Simulation summary

r2SCAN+rVV10 gives Li2Sr2UTe5 (C2/m) a conduction-band effective mass of 5.70 mₑ. r2SCAN+rVV10 predicts that PtAl$_{2}$Br$_{8}$ (C2/m, monoclinic) has a conduction-band effective mass of 6.30 mₑ. r2SCAN predicts that Rb$_{3}$Hg$_{2}$F$_{9}$ (P-3m1, trigonal) has a conduction-band effective mass of 1.70 mₑ. r2SCAN+rVV10 gives RaCa$_{2}$As$_{2}$ (P-3m1, trigonal) a conduction-band effective mass of 0.60 mₑ. r2SCAN gives Tl$_{4}$As$_{2}$O$_{7}$ (P-3m1, trigonal) a conduction-band effective mass of 0.46 mₑ. r2SCAN+U gives CaFeSn$_{2}$O$_{6}$ (P4$_{2}$/nmc, tetragonal) a conduction-band effective mass of 0.31 mₑ. r2SCAN+rVV10 gives C8H15NO2 (P-1) a conduction-band effective mass of 5.20 mₑ. r2SCAN+rVV10 predicts that C13H10N2O8 (P-1) has a conduction-band effective mass of 7.10 mₑ. r2SCAN+rVV10 predicts that RbAg3ZrS4 (P-43m) has a conduction-band effective mass of 0.35 mₑ. r2SCAN predicts that LiIrAg$_{2}$H$_{6}$ (P-3m1, trigonal) has a conduction-band effective mass of 0.52 mₑ. r2SCAN predicts that Na$_{4}$SrSi$_{3}$O$_{9}$ (R32, rhombohedral) has a conduction-band effective mass of 0.48 mₑ. r2SCAN predicts that Rb$_{2}$CrAgH$_{6}$ (P-3m1, trigonal) has a conduction-band effective mass of 1.30 mₑ. r2SCAN+U gives LaMn$_{2}$AmO$_{6}$ (Pmc2$_{1}$, orthorhombic) a conduction-band effective mass of 1.00 mₑ. r2SCAN+rVV10 gives K$_{4}$OI$_{2}$ (I4/mmm, tetragonal) a conduction-band effective mass of 0.37 mₑ. r2SCAN predicts that LuB12H12 (C2/c) has a conduction-band effective mass of 1.40 mₑ. r2SCAN+U+rVV10 gives K$_{2}$Fe$_{2}$Br$_{7}$ (P-1, triclinic) a conduction-band effective mass of 49.00 mₑ. r2SCAN gives Nb$_{12}$WO$_{33}$ (C2, monoclinic) a conduction-band effective mass of 0.97 mₑ. r2SCAN+rVV10 predicts that Nd$_{2}$GeCl$_{2}$ (P-3m1, trigonal) has a conduction-band effective mass of 0.28 mₑ. r2SCAN+rVV10 gives C$_{10}$H$_{10}$N$_{4}$S (P-1, triclinic) a conduction-band effective mass of 2.80 mₑ. r2SCAN+U+rVV10 gives Ti$_{3}$TeCl$_{7}$ (P3m1, trigonal) a conduction-band effective mass of 5.50 mₑ. r2SCAN+rVV10 gives OsO$_{3}$F$_{2}$ (P2$_{1}$/c, monoclinic) a conduction-band effective mass of 3.90 mₑ. r2SCAN+U gives CeCoCr$_{2}$O$_{8}$ (Cm, monoclinic) a conduction-band effective mass of 5.60 mₑ. r2SCAN+rVV10 predicts that C14H16N14Zn (C2/m) has a conduction-band effective mass of 2.20 mₑ. r2SCAN gives Cs$_{3}$PmV$_{2}$O$_{8}$ (P-3m1, trigonal) a conduction-band effective mass of 1.30 mₑ.